Simulation summary

## CO on CO-precovered Rh(211) (precoverage 9.4 nm⁻²), A = 1.07 nm²
RPBE//rev-vdW-DF2 results
remark: the same calculation in rev-vdW-DF2 missed its lab check on clean surfaces
Ead (negative = bound): -0.76 eV
change in adsorption energy relative to the clean surface (positive = weaker binding): 1.00 eV

## Ru(Me-amd)2(CO)2 adsorbed on Ru(10-15) precovered with 5.9 CH3 per nm², 1.69 nm² cell, Me-amd: N,N'-dimethylacetamidinate
RPBE//rev-vdW-DF2 results
remark: the same calculation in rev-vdW-DF2 missed its lab check on clean surfaces; the layer rearranges into a higher form than its reference, and a lower one may exist; the search may have missed a lower arrangement of the layer
Ead (negative = bound): 3.36 eV